Calculated properties

Al(EtCp) adsorbed on Al/Ru-terminated RuAl(110); RPBE//rev-vdW-DF2 (remark: the same calculation in rev-vdW-DF2 missed its lab check); adsorbate binding energy (negative = attractive) -2.10 eV; ΔE_f (vs. Al(s), CH4(g), H2(g)) 6.61 eV
ordered Ga0.875Al0.125As (space group F-43m, cubic), Nb substitutional on Ga, ordered alloy, Wyckoff position 4a, coordinated by 4 As at an average distance of 2.46 Å, chemical potentials referenced to the elemental phases; r²SCAN with HSE06 band edges (remark: not checked against measurements); formation energy (E_F = E_g/2) 1.68 eV; favoured charge state with the Fermi energy at the middle of the band gap 0.00 e
single F adatom on bare rutile TiO2(110); HSE06+D3(BJ)//r²SCAN+rVV10 (remark: not checked against measurements; the program warned about an electronic state; may depend on the cell and k-mesh; depends on the slab's thickness); adsorption energy relative to the free atom (negative = bound) -1.564 eV
conversion of surface-bound CH3CH2OH to surface-bound CH3CH2O and one H adatom on Ru(0001) with acac preadsorbed at an areal density of 2.5 nm⁻², 1.59 nm² cell, acac: acetylacetonate; harmonic transition-state theory on RPBE//rev-vdW-DF2 (remark: an adsorbed state may be short-lived; the barrier may be too high, as the path starts above the reactants' lowest state); log10 of the reverse rate constant in s⁻¹ at 300 °C, per site at unit coverages 3.4
2H-aluminum nitride, C substitutional on Al, spin magnetic moments of 0 and 1 μB in charge states -1 and -2, respectively, metastable in charge state -1; DD-r²SCAN (remark: it has rearranged away from the named sites; one charge is never the lowest (negative U); one vibration describes it poorly; such barriers missed their lab check, and real ones can be far lower); classical activation energy for electron capture at charge -1, from the CC diagram 0.44 eV
reaction Al(CH3)2Cl* → Al(CH3)Cl* + CH3* on Al-terminated γ-TiAl(110) precovered with 7.3 Br per nm², simulation cell of 1.37 nm² in the surface plane; harmonic transition-state theory on rev-vdW-DF2 (remark: this method missed its lab check on clean surfaces' barriers; the layer has a lower arrangement that the search missed; the barrier may be too high, as the path starts above the reactants' lowest state; the surface itself rearranges; may include a further rebuilding of the surface; any barrier to entering the layer is left out; may be too fast, as any rise to the separated fragments isn't counted); log10 of the reactive sticking coefficient at 300 °C, neglecting site blocking by the layer -3.8
2H-molybdenum disulphide (space group P6_3/mmc, hexagonal), Se substitutional on S adjacent to H in an interstitial position, 2H polytype, experimental lattice constants, charge state +1; r²SCAN (remark: such values missed their lab check, which had only other elements); initial-state S 2p core-level binding energy shift relative to the pristine crystal for an atom 0.9 Å from the defect center 1.87 eV; initial-state Mo 3d BE shift vs. the perfect crystal (avg. of 3 atoms, 2.0 Å from defect center) 0.38 eV; initial-state S 2p BE shift vs. the perfect crystal (avg. of 2 atoms, 3.3 Å from defect center) 0.37 eV; initial-state S 2p BE shift vs. the perfect crystal (avg. of 2 atoms, 3.4 Å from defect center) 0.37 eV; initial-state S 2p BE shift vs. the perfect crystal (avg. of 6 atoms, 3.8 Å from defect center) 0.36 eV; initial-state S 2p BE shift vs. the perfect crystal (avg. of 3 atoms, 4.5 Å from defect center) 0.26 eV
Si(110), with one H on each top Si atom, etch step H2O2(g) → H2O (near the surface, with no covalent bond to it) + O (on the site's own Si and its neighbour Si), with the surface's Si-Si (the named bond) parted (the first reaction of H2O2 near the Si-Si chain bond of (*Si)(*SiH)2Si(OH)), 1.25 nm² cell; transition-state theory on HSE06-D3(BJ)//r²SCAN+rVV10 (remark: r2SCAN+rVV10 missed its lab check on barriers; a structure isn't fully relaxed; another bond may react more easily); log10 of the elementary-step rate per free surface site in s⁻¹ from the gas at p = 1 Torr and T = 25 °C -11.7; log10 of the elementary-step rate per free surface site in s⁻¹ from the gas at p = 1 Torr and T = 250 °C -5.6; log10 of the elementary-step rate per free surface site in s⁻¹ from the gas at p = 1 Torr and T = 600 °C -2.2; log10 k (k in s⁻¹, reaction from the adsorbed state, 25 °C) -6.5; log10 k (k in s⁻¹, reaction from the adsorbed state, 250 °C) 1.7; log10 k (k in s⁻¹, reaction from the adsorbed state, 600 °C) 6.1
Sr/Hf co-doped zinc-blende AlN (12.5% Sr and 12.5% Hf, as fractions of cation sites), zero stress, one Al36Sr6Hf6N48 special quasirandom structure (SQS); PBEsol (remark: not checked against measurements); energy referenced to the wurtzite polymorph 68.9 meV per formula unit
gas-phase dissociative electron attachment e⁻ + SbCl3(py) → SbCl2(py)⁻ (as loosely held pieces) + Cl, py: pyridine; ωB97M-V//ωB97X-D3(BJ) (remark: not checked against measurements); E_th (thermochemical, 0 K) 1.56 eV
Mo(N(CH3)2)4* → Mo(CH3NCH2)(N(CH3)2)3* + H* on Mo(321) with 10.8 NH nm⁻² preadsorbed, simulation cell of 1.67 nm² in the surface plane; harmonic transition-state theory on rev-vdW-DF2 (remark: this method missed its lab check on clean surfaces' barriers; may be too fast, as any rise to the separated fragments isn't counted); log10 of the rate constant of the forward reaction in s⁻¹ at 200 °C 4.3; log10 of the rate constant of the forward reaction in s⁻¹ at 300 °C 5.6; log10 of the rate constant of the forward reaction in s⁻¹ at 400 °C 6.5; log10 of the reactive sticking coefficient at 300 °C, neglecting site blocking by the layer -6.5
cubic diamond (carbon), Mg–vacancy pair, charge -2, spin 1, about D3d symmetry, nucleus: C with 4 C at 1.53 to 1.55 Å, 2.43 Å from the atom with the most spin, mean of 6 alike; r²SCAN on HSE06 geometries (remark: in a test radical the isotropic part was over 25% off the all-electron value); isotropic ¹³C hyperfine coupling constant 7.17 MHz; dipolar ¹³C hyperfine coupling constant T (A∥ = a_iso + 2T) 1.16 MHz
short-circuited TiC(110)/wurtzite AlN(0001)/TiC(110) capacitor, thickness 8 cation planes, NaCl-type TiC strained to the film, monodomain; r²SCAN+rVV10 (remark: not checked against measurements); algebraically smaller principal strain of the electrode made commensurate with the film (compression negative) 1.5 %; first principal strain ε_1 of the electrode lattice-matched to the film (tension positive) 3.6 %
N2O* dissociation to NO* and N* on the Rh(111) surface at a Cp precoverage of 1.9 nm⁻², simulation cell of 1.57 nm² in the surface plane; rev-vdW-DF2 (remark: this method missed its lab check on clean surfaces' barriers; the clean surface's cell may differ in width); coverage-induced shift of the transition-state energy from its clean-surface value, both relative to the gas phase -0.02 eV
(101) surface of α-cristobalite SiO2 with 4.9 Q³ silanols per nm², reaction O-La(iPrCp)2* + H2O + H2O → O-La(iPrCp)(OH)* + iPrCpH + H2O (co-reactant's ligand exchange; following O-H* + La(iPrCp)3 → O-La(iPrCp)2* + iPrCpH; the grafted La is bonded to two O and two OH of the surface), periodic cell with a 1.63 nm² cross section; transition-state theory on rev-vdW-DF2//r²SCAN+rVV10 (remark: r2SCAN+rVV10 missed its lab check on barriers; a higher saddle may lie on the way; the products lie above the transition state); base-10 logarithm of the forward reaction rate constant (s⁻¹) from the adsorbed complex at 100 °C -3.2; base-10 logarithm of the forward reaction rate constant (s⁻¹) from the adsorbed complex at 200 °C 0.3; base-10 logarithm of the forward reaction rate constant (s⁻¹) from the adsorbed complex at 300 °C 2.5; base-10 logarithm of the forward reaction rate constant (s⁻¹) from the adsorbed complex at 400 °C 4.1
amorphous gallium-zinc oxide (5:1 Ga:Zn), Ga atom (with a share of the trapped electrons; neighbours O at 1.82, 1.85, 1.90 and 1.91 Å; nearest metal Ga at 2.80 Å; 2.4 Å from the defect) at an O vacancy (charge 0; the missing O was bonded to 3 Ga; nearest metals Ga at 1.5 Å, Ga at 1.8 Å, Ga at 2.4 Å, Zn at 3.2 Å and Ga at 3.5 Å); r²SCAN (remark: such values missed their lab check; a learned potential made the glass; the sign means little, as η is near 1); gallium-71 quadrupolar coupling C_Q 17.2 MHz; asymmetry parameter of the nuclear quadrupole interaction 0.96